Within HSE06 hybrid DFT, ReIn6Se7 [R3] (close pair) is found to have a theoretical largest spacing between adjacent energy levels near the Fermi level of 1.344 eV, a theoretical E_LUMO − E_HOMO of 1.344 eV, a M_tot per cell of 4 μ_B and a largest local magnetic moment (spin contribution) of 1.488 μ_B.
Ba_K in Fe2K2Rb4O5 [Cm] (1 in 4) was studied in HSE06 hybrid DFT, where its theoretical largest spacing between adjacent energy levels near the Fermi level equals 2.546 eV and its theoretical E_LUMO − E_HOMO equals 0.000 eV.
Within GW (G0W0 from PBEsol), In_Sc^0 (site 2 of 2) in Ga2In3Sc3N8 [C2/m] (48-atom cell) is found to have a theoretical largest spacing between adjacent energy levels near the Fermi level of 1.933 eV and a theoretical E_LUMO − E_HOMO of 1.933 eV.
Within DD-RSH-CAM, Sb_Se (site 2 of 3) in Zn5CdSe3Te3 [Cm] (1 in 9) is found to have a theoretical largest spacing between adjacent energy levels near the Fermi level of 1.214 eV, a M_tot per cell of 1 μ_B and a largest local magnetic moment (spin contribution) of 0.223 μ_B.